First-principles data

Calculations on In2GaAl3P6 in P3m1 with CAM-B3LYP yield a calculated maximum gap around the Fermi energy of 4.729 eV and a calculated HOMO-LUMO gap of 4.729 eV.
Calculations on a Br atom occupying an I lattice site (Br_I) in beta-cuprous iodide in No. 164 (substitution level 1/18) with HSE06+D3(BJ) yield a calculated maximum gap around the Fermi energy of 2.960 eV and a calculated HOMO-LUMO gap of 2.960 eV. In the lab, undoped CuI (sphalerite, F-43m) shows a band gap of 3.06 eV (298 K).